{"formula": "a-In–Ga–Zn–O with cation ratio In:Ga:Zn = 2:1:2", "case": "In atom (neighbours O at 2.03, 2.19, 2.23, 2.33 and 2.42 Å; H at 1.88 Å; nearest metal Ga at 2.96 Å; 1.88 Å from the defect) at an O vacancy holding one H (charge -1; as H on metal; the missing O was bonded to 3 In and 1 Ga; nearest metals Ga at 1.6 Å, In at 2.2 Å, In at 2.4 Å, In at 2.5 Å and Ga at 3.4 Å)", "xc": "HSE06 ΔSCF on r2SCAN geometries", "remark": "not checked against measurements; a learned potential made the glass; the structure isn't a minimum in HSE06; it may ionize in a larger cell; metals trap two of the electrons, and in HSE06 such forms are almost never as stable as charge +1; without the cell's charged background, about 0.2 eV higher per unit of positive charge", "core-electron binding energy shift ΔCEBE of In 3d from the In mean in the defect-free film [eV]": -0.09}
{"formula": "pristine m-HfO₂(1̄11)", "case": "ordered monolayer of the sulfonic acid C6H6O3S (R-SO3H → RSO3* + H*, R = phenyl, H* on a surface anion), 2.29 molecules per nm², 1 per cell", "xc": "rev-vdW-DF2", "remark": "not checked against measurements", "per-molecule reaction energy ΔEr (from the uncoated surface and gaseous reactant, ΔEr < 0 favorable) [eV]": -3.48, "area-normalized reaction energy with respect to the uncoated substrate and the vapor (negative values favorable) [eV/nm²]": -8.0}
{"formula": "gaseous Mn(allyl)2", "xc": "ωB97M-V//PBE0-D3(BJ)", "remark": "a ground state's spin is unsure", "energy of the sextet relative to the quartet [kJ/mol]": 3.7}
{"formula": "formation of the weakly bound complex SnH₂⁺ plus free H₂O and 2 outgoing electrons by electron impact on gas-phase SnH₂(OH₂)", "xc": "PBE0-D3(BJ)//ωB97X-D3(BJ)", "remark": "not checked against measurements", "Eth (thermochemical, 0 K) [eV]": 8.24}
{"formula": "one Zn atom on free-standing monolayer 1T-SnS2 with one S vacancy in the upper face", "xc": "HSE06+rVV10 on r2SCAN+rVV10 geometries", "remark": "the same calculation in r2SCAN+rVV10 missed its lab check; may not be converged", "ETS (through-sheet penetration, free atom = 0) [eV]": -0.38, "energy difference between the penetration transition state and an adatom on the pristine sheet, positive if the transition state is higher [eV]": 0.63}
{"formula": "monoclinic As₂Se₃", "case": "W at an interstitial site (Wᵢ)", "xc": "r2SCAN+rVV10 with HSE06 band edges", "remark": "a lower state may be missing; such peaks were too low in GaN", "vertical emission energy for radiative electron capture by the +1 state [eV]": 0.96}
{"formula": "β-Si₃N₄", "case": "Si-site vacancy (V_Si), net spin 1 μB at charge -1 and 0 μB at charge -2", "xc": "HSE06", "transition level ε(1−/2−) measured from the VBM [eV]": 1.68, "transition level ε(1−/2−) measured down from the CBM [eV]": 4.09}
{"formula": "a-In–Ga–Zn–O with cation ratio In:Ga:Zn = 2:3:1", "case": "In atom (neighbours O at 2.12, 2.14, 2.23 and 2.36 Å; H at 2.03 Å; nearest metal Ga at 2.90 Å; 1.84 Å from the defect) at an O vacancy holding one H (charge 0; as H on metal; the missing O was bonded to 1 In and 2 Ga; nearest metals In at 1.8 Å, Ga at 1.9 Å, Ga at 2.4 Å, Zn at 2.8 Å and In at 3.0 Å)", "xc": "HSE06 on r2SCAN geometries", "remark": "not checked against measurements; a learned potential made the glass; this method's Ga and In couplings were 30 to 70% too small in two measured radicals; the isotropic part lacks core polarization; this form is never the stable one in HSE06", "¹¹⁵In isotropic hyperfine coupling constant [MHz]": 1145, "¹¹⁵In hyperfine interaction along the principal axis of weakest coupling [MHz]": 1096, "¹¹⁵In A-tensor principal value (middle by absolute value) [MHz]": 1108, "largest-magnitude principal value of the ¹¹⁵In hyperfine tensor [MHz]": 1231}
{"formula": "a-Al₂O₃ with a surface OH coverage of 7.2 per nm²", "case": "MoO2Cl2 adsorbed on a full inhibitor layer of butylamine (bound by BuNH2 + OH* → C4H10N* + H2O; 3.6 per nm²), less one molecule per cell,, 1.11 nm² cell", "xc": "rev-vdW-DF2//r2SCAN+rVV10", "remark": "not checked against measurements; one patch of a glass that a learned potential made; the slab has a lower form", "molecular adsorption energy (negative if bound) [eV]": -1.06}
{"formula": "gas-phase reaction GeI4 → GeI3 + I", "xc": "a collision-limit estimate on PBE0-D3(BJ)", "remark": "not checked against measurements", "upper-limit estimate of log10(k∞ / s⁻¹) at T = 200 °C": -5.9, "upper-limit estimate of log10(k∞ / s⁻¹) at T = 300 °C": -1.7, "upper-limit estimate of log10(k∞ / s⁻¹) at T = 400 °C": 1.2}
{"formula": "Zn in place of one Si atom 2.3 Å below the Mo/Si-terminated tetragonal MoSi2(110) surface", "xc": "rev-vdW-DF2", "signed vertical distance of Zn above the clean slab's top atoms [angstrom]": -2.25, "Zn displacement from the ideal lattice site [angstrom]": 0.03, "nearest Zn–Si separation [angstrom]": 2.55, "nearest Zn–Mo separation [angstrom]": 2.67, "Bader charge of the zinc atom [e]": 0.05, "maximal displacement magnitude among host atoms [angstrom]": 0.14}
{"formula": "a-Hf₂Si₂O₅N₂", "case": "reaction Si-O + H2O → Si-OH + H-O of one molecule with one Si-O bond, at one 1.7 Å bond picked as typical, with the attacked Si bonded to 3 O and 1 N, and the leaving O to 2 Si and 1 Hf at angles of 121° and 127° to the bond", "xc": "rev-vdW-DF2 on r2SCAN+rVV10 geometries", "remark": "barely checked against measurements; a learned potential made the glass; other bonds change too; probably about 0.2 eV too low, to judge by coupled cluster on molecules; the search is unsure in glasses with a metal; includes the molecule's move from another atom, where it may react more easily", "barrier to reaction from the molecule's energetically most favourable state beside the bond [eV]": 1.92}
{"formula": "α-cristobalite SiO2(101) with 4.9 single silanols per nm²", "case": "N atom (in C11H24N3Zr; bonded to 2 C and Zr; accepting an H bond from O; one of 2 alike) of reacted ZrCp(NMe2)3 (turned into C11H24N3Zr (with H from the slab, on O)), coverage 0.61 per nm²", "xc": "r2SCAN ΔSCF on r2SCAN+rVV10 geometries", "remark": "not checked against measurements; other products may be lower", "N 1s BE shift vs. N bonded to 2 C and Zr in ZrCp(NMe2)3(g) [eV]": 0.18, "initial-state part of the N 1s shift (relative to N bonded to 2 C and Zr in gaseous ZrCp(NMe2)3) [eV]": 0.73, "final-state (screening) part of the N 1s shift (relative to N bonded to 2 C and Zr in gaseous ZrCp(NMe2)3) [eV]": -0.55}
{"formula": "gas-phase dissociation Mg(NH2)(OiPr)⁻ → Mg(OiPr) + NH2⁻", "xc": "ωB97M-V//ωB97X-D3(BJ)", "remark": "not checked against measurements", "fragmentation energy at 0 K [eV]": 3.16}
{"formula": "gas-phase electron-impact dissociative ionization BCl₂(OH₂) + e⁻ → H₂O⁺ + BCl₂ + 2e⁻", "xc": "ωB97M-V//ωB97X-D3(BJ)", "remark": "not checked against measurements", "Eth (thermochemical, 0 K) [eV]": 12.80}
{"formula": "ZrO2", "sg": "P42/nmc", "case": "interstitial Ru", "xc": "DD-RSH-CAM", "remark": "a lower state may be missing; this method missed its lab check on levels", "300 K emission peak width (FWHM) for capture of a CBM electron by the +3 charge state [eV]": 0.66}
{"formula": "W", "sg": "No. 229", "case": "free-standing [100] nanowire (d = 1.01 nm), 16 atoms per repeat", "xc": "r²SCAN", "remark": "this method missed its lab check on elements' work functions", "workfunction ϕ [eV]": 4.14}
{"formula": "adsorbate-free Ru (0001) facet", "case": "N atom (bonded to 2 C and Hf) of intact adsorbed Hf(NMe2)4, coverage 0.99 per nm²", "xc": "r2SCAN ΔSCF on r2SCAN+rVV10 geometries", "remark": "not checked against measurements; the hole is probably overscreened in this small cell; a charge-transfer final state, so the main line may lie higher", "binding-energy shift ΔEB of the N 1s level from that of N bound to 2 C and Hf in gaseous Hf[N(CH3)2]4 after addition of the adsorbate-free surface's work function φ [eV]": 0.12, "final-state (screening) part of the N 1s shift (relative to N bonded to 2 C and Hf in gaseous Hf(NMe2)4, after adding the adsorbate-free surface's work function) [eV]": -1.62}
{"formula": "Co(CO)₃(NO) on the bare molybdenum (110) surface", "case": "coverage 0.89 per nm², intact", "xc": "r2SCAN+rVV10", "Bader charge on the adsorbate (net, positive for electron loss) [e]": -3.31, "adsorption-induced work function change [eV]": 0.49}
{"formula": "Ru(EtCp)2 adsorbed on Al-terminated RuAl(100) precovered with 14.9 Al per nm²", "case": "1.61 nm² cell", "xc": "r2SCAN+rVV10//rev-vdW-DF2", "remark": "the same calculation in rev-vdW-DF2 missed its lab check on clean surfaces; the layer is metastable", "binding energy to the surface (negative if bound) [eV]": -0.95, "adsorption energy difference from the bare surface (positive if weaker) [eV]": -0.16}
{"formula": "amorphous In-Ga-Zn oxide (In:Ga:Zn = 1:3:2)", "case": "O atom (bonded to 1 In, 1 Ga and 1 Zn at 1.83 to 2.20 Å), defect-free, quenched sample 4", "xc": "r2SCAN with semicore states", "remark": "such values missed their lab check; a learned potential made the glass", "¹⁷O quadrupolar coupling constant C_Q [MHz]": 4.10}
{"formula": "SrPt₂As₂ (strontium platinum arsenide)", "sg": "No. 14", "case": "r2SCAN structure, axes b < c < a", "xc": "r²SCAN", "average Fermi velocity [×10⁵ m/s]": 3.96}
{"formula": "zinc-blende InP", "sg": "F-43m", "case": "interstitial Co", "xc": "HSE06", "d_min(Co–P), q = +2 [angstrom]": 2.44, "d_min(Co–P), q = +1 [angstrom]": 2.37}
{"formula": "surface-bound SiCl₃N(CH₃)₂ on silicon-terminated Mo₅Si₃(110)", "xc": "rev-vdW-DF2", "length of the C–N bond in the adsorbed state [angstrom]": 1.47, "length of the N–Si bond in the adsorbed state [angstrom]": 1.71, "longest Si-Cl bond length in the adsorbate [angstrom]": 2.06}
{"formula": "TiC", "sg": "Fm-3m", "case": "Co on Ti's site, rich limits set by the pure elements or spontaneous vacancies, ignoring other compounds", "xc": "optB86b-vdW on r2SCAN geometries", "remark": "not checked against measurements", "E_sol(Co), Ti-rich, μ_Co = E_bulk(Co) [eV]": 3.10, "E_sol(Co), C-rich, μ_Co = E_bulk(Co) [eV]": 2.24}
{"formula": "a-InGaZnO (In:Ga:Zn = 1:1:2) with one O atom replaced by F", "case": "at an O site originally bonded to Zn at 1.88 Å, Zn at 1.88 Å, In at 2.08 Å", "xc": "HISS", "remark": "a learned potential made the glass; not checked against measurements; one site in one model; may include the glass's own relaxation; includes a lasting rearrangement of the glass", "transition level ε(1+/1−) measured down from the CBM [eV]": -0.34}
{"formula": "a C vacancy near the interface of SiO2 on the polar faces of 4H-SiC", "case": "6.4 Å into the 4H-SiC from interface 1, the Si face, (0001), of 4H-SiC against SiO2, at a site bonded to 4 Si", "xc": "HSE06", "remark": "one site in one model; this method missed its lab check; includes rebonding", "vertical transition level for charge -1 to -2 above the VBM of 4H-SiC [eV]": 3.43, "energy gained by relaxing the defect in charge state -2 from the geometry of charge state -1 [eV]": 0.67, "vertical transition level for charge -2 to -1 above the VBM of 4H-SiC [eV]": 2.13, "energy gained by relaxing the defect in charge state -1 from the geometry of charge state -2 [eV]": 0.62, "ΔQ (-1/-2) [amu^½ Å]": 6.3}
{"formula": "SiO2 on Si(111)", "case": "Si atom (bonded to 3 Si at 2.37 to 2.38 Å; 0.0 Å from the defect's centre; 0.3 Å into the Si from the interface) at a Si dangling bond (backed by three Si, a centre of the Pb family) (charge -1; 0.3 Å into the Si from the interface) in a stack", "xc": "HSE06 ΔSCF", "remark": "atoms' shifts narrowly missed their lab check; one small model of the interface; the frozen core made Si's shifts 12% too large in test molecules", "Si 2p core-level shift (CLS) referenced to the same atom in the defect-free cell [eV]": -1.53}
{"formula": "clean AlN(101̄0)", "case": "O atom (bonded to Mo) of intact adsorbed MoO2Cl2, coverage 1.08 per nm²", "xc": "HSE06 ΔSCF on r2SCAN+rVV10 geometries", "remark": "its lab check passed, but had no case like this; partly dissociated, with a bond stretched by over 18%; at best metastable, as a reacted form is lower; less sure, as electrons probably drifted into a level that the hole pulls down", "O 1s binding energy (referenced to the vacuum level of the adsorbate-free surface, calibrated to one measured line) [eV]": 536.35}
{"formula": "bare (111) face of copper", "case": "benzoic acid adsorbed, 0.88 nm² cell", "xc": "transition-state theory on rev-vdW-DF2//r2SCAN+rVV10", "remark": "this method missed its lab check on desorption", "Arrhenius activation energy for molecular desorption (250 °C) [eV]": 0.58, "log10 of the molecular desorption rate constant in s⁻¹ at 150 °C": 10.1, "log10 of the molecular desorption rate constant in s⁻¹ at 250 °C": 11.4, "log10 of the molecular desorption rate constant in s⁻¹ at 350 °C": 12.3, "log10 of the molecular desorption rate constant in s⁻¹ at 450 °C": 12.9}
{"formula": "isolated neutral W–Pt atom pair", "case": "lowest electronic state found, relative to the separate atoms", "xc": "scalar-relativistic LDA", "remark": "not checked against measurements; lacks spin-orbit coupling, which matters here", "interaction energy at a separation of 1.8 Å [eV]": -1.424, "interaction energy at a separation of 2 Å [eV]": -4.875, "interaction energy at a separation of 2.2 Å [eV]": -5.651}
{"formula": "dissociative attachment of a free electron to an isolated WS molecule to form W⁻ and S", "xc": "ωB97M-V//ωB97X-D3(BJ)", "remark": "not checked against measurements; includes a large, rough spin-orbit shift; a ground state's spin is unsure", "Eth (thermochemical, 0 K) [eV]": 4.04}